Calculated properties

Compound, Case, Method, Remark, Result
the gas-phase reaction CH3I → CH3 + I, -, PBE0-D3(BJ), -, bond strength as the dissociation enthalpy at T = 298 K 231.3 kJ mol⁻¹; ΔS_rxn at 298 K and 1 bar 122 J/(mol K)
gas-phase reaction Cu(thd)2 → Cu(thd) + thd, "thd: 2,2,6,6-tetramethyl-3,5-heptanedionato", PBE0-D3(BJ), not checked against measurements, bond strength as the dissociation enthalpy at T = 298 K 324.8 kJ mol⁻¹; ΔS_rxn at 298 K and 1 bar 227 J/(mol K)
the gas-phase reaction AlH2Cl → AlHCl + H, -, ωB97M-V//PBE0-D3(BJ), not checked against measurements, bond strength as the dissociation enthalpy at T = 298 K 356.1 kJ mol⁻¹; reaction Gibbs free energy at 298 K and 1 bar 320 kJ mol⁻¹; reaction Gibbs free energy at 500 K and 1 bar 296 kJ mol⁻¹; reaction Gibbs free energy at 700 K and 1 bar 270 kJ mol⁻¹
the gas-phase reaction Ge(acnac)2 → Ge(acnac) + acnac, acnac: 4-methylamino-3-penten-2-onato, PBE0-D3(BJ), not checked against measurements, bond strength as the dissociation enthalpy at T = 298 K 286.6 kJ mol⁻¹; ΔS_rxn at 298 K and 1 bar 223 J/(mol K)
the gas-phase reaction TaCl3(NMe2)2 → TaCl2(NMe2)2 + Cl, -, r2SCAN-D4//PBE0-D3(BJ), -, bond strength as the dissociation enthalpy at T = 298 K 382.7 kJ mol⁻¹
gas-phase reaction Pb(OH)4 → Pb(OH)3 + OH, -, PBE0-D3(BJ), not checked against measurements, bond strength as the dissociation enthalpy at T = 298 K 228.8 kJ mol⁻¹; ΔS_rxn at 298 K and 1 bar 155 J/(mol K)
gas-phase reaction Te(SiMe3)2 → Te(SiMe3) + SiMe3, -, ωB97M-V//PBE0-D3(BJ), spin-orbit coupling is treated only roughly, bond strength as the dissociation enthalpy at T = 298 K 289.1 kJ mol⁻¹; reaction Gibbs free energy at 298 K and 1 bar 234 kJ mol⁻¹; reaction Gibbs free energy at 500 K and 1 bar 195 kJ mol⁻¹; reaction Gibbs free energy at 700 K and 1 bar 157 kJ mol⁻¹
the gas-phase reaction ZrCl3(NHiPr) → ZrCl3 + NHiPr, -, ωB97M-V//PBE0-D3(BJ), not checked against measurements, bond strength as the dissociation enthalpy at T = 298 K 399.6 kJ mol⁻¹; reaction Gibbs free energy at 298 K and 1 bar 344 kJ mol⁻¹; reaction Gibbs free energy at 500 K and 1 bar 304 kJ mol⁻¹; reaction Gibbs free energy at 700 K and 1 bar 265 kJ mol⁻¹
gas-phase reaction Co(MeCp)(cod) → Co(cod) + MeCp, "cod: 1,5-cyclooctadiene", CCSD(T)//PBE0-D3(BJ), not checked against measurements; the program warned about an electronic state, bond strength as the dissociation enthalpy at T = 298 K 484.8 kJ mol⁻¹
the gas-phase reaction WF5(SMe) → WF5 + SMe, -, ωB97M(2)//PBE0-D3(BJ), not checked against measurements, bond strength as the dissociation enthalpy at T = 298 K 232.2 kJ mol⁻¹
the gas-phase reaction ZrMe(OMe)3 → Zr(OMe)3 + Me, -, ωB97M(2)//PBE0-D3(BJ), not checked against measurements, bond strength as the dissociation enthalpy at T = 298 K 297.7 kJ mol⁻¹
gas-phase reaction SH2 → SH + H, -, CCSD(T)//PBE0-D3(BJ), not checked against measurements, bond strength as the dissociation enthalpy at T = 298 K 377.7 kJ mol⁻¹
gas-phase reaction Cr(C6H6)2 → Cr(C6H6) + C6H6, -, ωB97M(2)//PBE0-D3(BJ), not checked against measurements; far from the other functionals, bond strength as the dissociation enthalpy at T = 298 K 409.3 kJ mol⁻¹
the gas-phase reaction V(iBu)Cl3 → VCl3 + iBu, -, PBE0-D3(BJ), -, bond strength as the dissociation enthalpy at T = 298 K 167.5 kJ mol⁻¹; ΔS_rxn at 298 K and 1 bar 199 J/(mol K)
gas-phase reaction BCl2(OEt) → BCl2 + OEt, -, CCSD(T)//PBE0-D3(BJ), not checked against measurements, bond strength as the dissociation enthalpy at T = 298 K 570.9 kJ mol⁻¹
the gas-phase reaction IrCp(C2H4)2 → Ir(C2H4)2 + Cp, -, r2SCAN-D4//PBE0-D3(BJ), not checked against measurements, bond strength as the dissociation enthalpy at T = 298 K 336.0 kJ mol⁻¹
gas-phase reaction Ru(acac)2(cod) → Ru(acac)2 + cod, "acac: acetylacetonato, cod: 1,5-cyclooctadiene", ωB97M-V//PBE0-D3(BJ), not checked against measurements, bond strength as the dissociation enthalpy at T = 298 K 224.7 kJ mol⁻¹; reaction Gibbs free energy at 298 K and 1 bar 155 kJ mol⁻¹; reaction Gibbs free energy at 500 K and 1 bar 106 kJ mol⁻¹; reaction Gibbs free energy at 700 K and 1 bar 58 kJ mol⁻¹
the gas-phase reaction Si(CH2tBu)Cl3 → SiCl3 + CH2tBu, -, r2SCAN-D4//PBE0-D3(BJ), -, bond strength as the dissociation enthalpy at T = 298 K 340.8 kJ mol⁻¹
gas-phase reaction InCl2(OH) → InCl(OH) + Cl, -, CCSD(T)//PBE0-D3(BJ), not checked against measurements, bond strength as the dissociation enthalpy at T = 298 K 358.5 kJ mol⁻¹
the gas-phase reaction Pd(allyl)(hfac) → Pd(hfac) + allyl, hfac: hexafluoroacetylacetonato, CCSD(T)//PBE0-D3(BJ), not checked against measurements; the program warned about an electronic state, bond strength as the dissociation enthalpy at T = 298 K 317.6 kJ mol⁻¹
gas-phase reaction ZnCl(OPh) → ZnCl + OPh, -, CCSD(T)//PBE0-D3(BJ), not checked against measurements, bond strength as the dissociation enthalpy at T = 298 K 301.9 kJ mol⁻¹
gas-phase reaction Ga(CH2tBu)Cl2 → GaCl2 + CH2tBu, -, ωB97M(2)//PBE0-D3(BJ), not checked against measurements, bond strength as the dissociation enthalpy at T = 298 K 314.9 kJ mol⁻¹
gas-phase reaction Sb(iBu)Cl2 → SbCl2 + iBu, -, CCSD(T)//PBE0-D3(BJ), -, bond strength as the dissociation enthalpy at T = 298 K 244.9 kJ mol⁻¹
the gas-phase reaction MoF5I → MoF5 + I, -, PBE0-D3(BJ), -, bond strength as the dissociation enthalpy at T = 298 K 61.9 kJ mol⁻¹; ΔS_rxn at 298 K and 1 bar 149 J/(mol K)
gas-phase reaction ZrMe → Zr + Me, -, PBE0-D3(BJ), not checked against measurements; a ground state's spin is unsure; spin-orbit coupling is treated only roughly, bond strength as the dissociation enthalpy at T = 298 K 261.3 kJ mol⁻¹; ΔS_rxn at 298 K and 1 bar 106 J/(mol K)
gas-phase reaction WI6 → WI5 + I, -, r2SCAN-D4//PBE0-D3(BJ), -, bond strength as the dissociation enthalpy at T = 298 K 77.4 kJ mol⁻¹
gas-phase reaction Mo(C4H6)(CO)4 → Mo(C4H6)(CO)3 + CO, C4H6: butadiene, ωB97M(2)//PBE0-D3(BJ), this method missed its lab check, bond strength as the dissociation enthalpy at T = 298 K 135.4 kJ mol⁻¹
gas-phase reaction SiH3Me → SiH3 + Me, -, ωB97M(2)//PBE0-D3(BJ), -, bond strength as the dissociation enthalpy at T = 298 K 376.8 kJ mol⁻¹
gas-phase reaction BMe2(Me-amd) → BMe2 + Me-amd, "Me-amd: N,N'-dimethylacetamidinato", CCSD(T)//PBE0-D3(BJ), not checked against measurements; the program warned about an electronic state, bond strength as the dissociation enthalpy at T = 298 K 518.1 kJ mol⁻¹
the gas-phase reaction InMe2(hmds) → InMe2 + hmds, hmds: bis(trimethylsilyl)amido, r2SCAN-D4//PBE0-D3(BJ), not checked against measurements, bond strength as the dissociation enthalpy at T = 298 K 322.9 kJ mol⁻¹
gas-phase reaction CdCl → Cd + Cl, -, CCSD(T)//PBE0-D3(BJ), -, bond strength as the dissociation enthalpy at T = 298 K 172.2 kJ mol⁻¹
the gas-phase reaction MoCl4(NCMe)2 → MoCl3(NCMe)2 + Cl, NCMe: acetonitrile, PBE0-D3(BJ), a ground state's spin is unsure, bond strength as the dissociation enthalpy at T = 298 K 282.0 kJ mol⁻¹; ΔS_rxn at 298 K and 1 bar 139 J/(mol K)